Calculations on gaseous Rh(thd)3 (thd: 2,2,6,6-tetramethyl-3,5-heptanedionato) with ωB97M-V//PBE0-D3(BJ) yield a ground-state spin multiplicity of 1. Calculations on gaseous TaCl2(NH2) (name: amidodichlorotantalum) with ωB97M-V//ωB97X-D3(BJ) (remark: a ground state's spin is unsure; spin-contaminated) yield a ground-state spin multiplicity of 1. With ωB97M-V//PBE0-D3(BJ), we obtain for gaseous In(NEt2) a ground-state spin multiplicity of 1. With ωB97M-V//ωB97X-D3(BJ), we obtain for gaseous Ir(PMe3)⁺ (cation of: (trimethylphosphine)iridium) a ground-state spin multiplicity of 3. With ωB97M-V//ωB97X-D3(BJ), we obtain for gaseous ZrCpCl⁺ (cation of: chloro(cyclopentadienyl)zirconium) a ground-state spin multiplicity of 2. Calculations on gaseous TiEt⁻ (anion of: ethyltitanium) with ωB97M-V//ωB97X-D3(BJ) yield a ground-state spin multiplicity of 3. With ωB97M-V//ωB97X-D3(BJ), we obtain for gaseous NiO(CO)3 (remark: a species has a lower, rearranged form) a ground-state spin multiplicity of 3. Calculations on gaseous FeCl2(CO)4⁻ (anion of: tetracarbonyldichloroiron) with ωB97M-V//ωB97X-D3(BJ) yield a ground-state spin multiplicity of 2. Calculations on gaseous TaF(NH2)⁺ (cation of: amidofluorotantalum) with ωB97M-V//ωB97X-D3(BJ) (remark: a ground state's spin is unsure) yield a ground-state spin multiplicity of 3. With ωB97M-V//PBE0-D3(BJ), we obtain for gaseous Ir(CO)3 a ground-state spin multiplicity of 2. With ωB97M-V//ωB97X-D3(BJ), we obtain for gaseous MnMe(CO) (name: carbonyl(methyl)manganese) (remark: a structure keeps a stray imaginary mode) a ground-state spin multiplicity of 5. With ωB97M-V//PBE0-D3(BJ), we obtain for gaseous VI2 a ground-state spin multiplicity of 4. Calculations on gaseous Mo(CO)2(N2)⁺ (cation of: dicarbonyl(dinitrogen)molybdenum) with ωB97M-V//ωB97X-D3(BJ) (remark: a ground state's spin is unsure) yield a ground-state spin multiplicity of 4. With ωB97M-V//PBE0-D3(BJ), we obtain for gaseous [FeCl2]2 (remark: spin-contaminated; a ground state's spin is unsure) a ground-state spin multiplicity of 1. Calculations on gaseous WClBr3⁻ (anion of: tribromochlorotungsten) with ωB97M-V//ωB97X-D3(BJ) yield a ground-state spin multiplicity of 4. Calculations on gaseous IrO2H2⁺ (cation of: dihydridodioxoiridium) with ωB97M-V//ωB97X-D3(BJ) yield a ground-state spin multiplicity of 1. With ωB97M-V//PBE0-D3(BJ), we obtain for gaseous Ru(C6H6)(cod) (cod: 1,5-cyclooctadiene) a ground-state spin multiplicity of 1. Calculations on gaseous Ti(NH2)⁻ (anion of: amidotitanium) with ωB97M-V//ωB97X-D3(BJ) yield a ground-state spin multiplicity of 3. With ωB97M-V//ωB97X-D3(BJ), we obtain for gaseous GeFI (name: fluoroiodogermylene) a ground-state spin multiplicity of 1. With ωB97M-V//ωB97X-D3(BJ), we obtain for gaseous VF⁺ (cation of: vanadium monofluoride) a ground-state spin multiplicity of 4. Calculations on gaseous RuF5⁺ (cation of: ruthenium pentafluoride) with ωB97M-V//ωB97X-D3(BJ) yield a ground-state spin multiplicity of 3. With ωB97M-V//ωB97X-D3(BJ), we obtain for gaseous ZrCp2 (name: bis(cyclopentadienyl)zirconium) a ground-state spin multiplicity of 3. With ωB97M-V//ωB97X-D3(BJ), we obtain for gaseous ReS2 (name: rhenium disulfide) a ground-state spin multiplicity of 4. With ωB97M-V//PBE0-D3(BJ), we obtain for gaseous [VEt4]2 (remark: spin-contaminated; a ground state's spin is unsure; a species has a lower, rearranged form) a ground-state spin multiplicity of 1. Calculations on gaseous GeCp2 with ωB97M-V//PBE0-D3(BJ) yield a ground-state spin multiplicity of 1. Calculations on gaseous Re(NH2)⁻ (anion of: amidorhenium) with ωB97M-V//ωB97X-D3(BJ) (remark: a structure keeps a stray imaginary mode) yield a ground-state spin multiplicity of 6. Calculations on gaseous HfI⁺ (cation of: hafnium monoiodide) with ωB97M-V//ωB97X-D3(BJ) (remark: spin-contaminated) yield a ground-state spin multiplicity of 1. Calculations on gaseous LuI (name: lutetium monoiodide) with ωB97M-V//ωB97X-D3(BJ) yield a ground-state spin multiplicity of 1. With ωB97M-V//PBE0-D3(BJ), we obtain for gaseous Ag(allyl) a ground-state spin multiplicity of 1. With ωB97M-V//PBE0-D3(BJ), we obtain for gaseous VI a ground-state spin multiplicity of 5. Calculations on gaseous VO(OiPr)⁻ (anion of: isopropoxooxovanadium) with ωB97M-V//ωB97X-D3(BJ) yield a ground-state spin multiplicity of 4. Calculations on gaseous WCl5(C2H4)⁺ (cation of: pentachloro(ethylene)tungsten) with ωB97M-V//ωB97X-D3(BJ) yield a ground-state spin multiplicity of 1.